Simulation summary

polar orthorhombic (Pca21) ZrO2 with Sr on 3.12% of the cation sites and compensating vacancies on 1.56% of the O sites, (111) film at -3% biaxial strain, one quasi-random Zr31SrO63 cell, uniform polarization reversal with oxygen crossing the cation planes, through Pbcm | PBEsol (remark: the same calculation in r2SCAN+rVV10 missed its lab check; real films switch at far lower fields) | theoretical intrinsic coercivity from the steepest slope of the polarization-reversal path, forward: 13.2 MV/cm | intrinsic E_c from the steepest slope of the path (backward): 16.7 MV/cm
the gas-phase dissociative ionization e⁻ + IrCp(CO)2 → IrCp(CO) + CO⁺ + 2 e⁻ | PBE0-D3(BJ)//ωB97X-D3(BJ) (remark: not checked against measurements; a ground state's spin is unsure) | 0 K thermochemical threshold energy: 17.08 eV
Al (space group Fm3̄m), H_i-N_i defect pair, 108-site supercell | PBEsol on rescaled r2SCAN geometries (remark: not checked against measurements; takes r2SCAN's k-mesh correction, which is too large for this functional) | binding energy (most stable structure identified, positive for attraction and negative for repulsion): 0.115 eV
amorphous In-Ga-Zn oxide (In:Ga:Zn = 2:2:1), O atom (bonded to 1 Ga and 3 Zn; 3.99 Å from the defect) at interstitial H (charge +1; as a hydroxyl; nearest metals Ga at 2.5 Å, Zn at 2.6 Å, In at 2.8 Å, In at 2.8 Å and In at 3.0 Å) | r²SCAN (remark: such values missed their lab check; a learned potential made the glass) | ¹⁷O C_Q: -1.95 MHz | EFG asymmetry parameter η: 0.46
Ge-doped 3C-SiC (F-43m) with 3.12% of the C sites substituted (1.5×10²¹ cm⁻³), periodic array of neutral dopants, at the undoped r2SCAN lattice, no spin-orbit coupling | LAK on r2SCAN geometries (remark: not checked against measurements) | v_doped/v_undoped (conduction band velocity, supercell folding corrected, at the filling level for one electron per dopant): 1.01 | spectral weight retained by the unfolded CB at the energy that one electron per dopant would fill it to: 90 % | Ge-derived fraction of the conduction band (CB) at the nominal Fermi level for one electron per impurity: 2.8 % | conduction-band character from the original atom on the dopant site before substitution, at the one-electron-per-dopant Fermi level: 0.8 %
a-In–Ga–Zn–O with cation ratio In:Ga:Zn = 3:2:1, In atom (bonded to 5 O; 3.06 Å from the defect) at interstitial H (charge -1; as a hydroxyl; nearest metals Ga at 2.4 Å, In at 2.8 Å, In at 2.9 Å, In at 3.1 Å and Ga at 3.1 Å) | HSE06 on r2SCAN geometries (remark: such values missed their lab check, which had only other elements; a learned potential made the glass; metals trap two of the electrons, and in HSE06 such forms are almost never as stable as charge +1; includes a lasting rearrangement of the glass) | QCC C_Q for In-115: -194 MHz
isolated slab with 6 metal-atom layers built from bulk P42/nmc Hf₀.₅Zr₀.₅O₂ in the (110) orientation, indexed on a 3.6 × 3.6 × 5.2 Å cell, Hf and Zr in alternate planes, with 2 HCl taken up on each face per 26 Å² cell | PBEsol on r2SCAN+rVV10 geometries (remark: not checked against measurements) | polymorph energy of the bulk from which the slab was cut, measured from the monoclinic (P21/c) bulk: 106.6 meV per cation
a free-standing (001) film of 6 cation layers cut from polar orthorhombic (Pca21) HfO2, polar axis c, 1×2 cell, with 2 × (OH⁻ added on the positive face and H⁺ added on the negative face), doped with 1 Ti for Hf per 52 Å² cell, dopants in the outermost cation layer at the polarization's positive face | r2SCAN+rVV10 (remark: not checked against measurements) | mean effective coordination number (ECoN) of Ti: 4.1 | mean distance from Ti to its bonded neighbours: 1.864 Å | average Bader charge on the titanium atoms: 2.26 e | mean bond-vector change far from the dopant atoms: 0.00 Å